DFT results

a-InGaZnO4, Zn atom (bonded to 4 O; to 5 O without the defect; 2.80 Å from the defect) at an O vacancy holding one H (charge +1; as H on metal; the missing O was bonded to 1 In, 1 Ga and 2 Zn; nearest metals Ga at 1.9 Å, In at 2.3 Å, Zn at 2.6 Å, Zn at 3.1 Å and In at 3.6 Å)
functional: HSE06 on r²SCAN geometries
remark: such values missed their lab check; a learned potential made the glass; includes a lasting rearrangement of the glass
C_Q(⁶⁷Zn): 29.9 MHz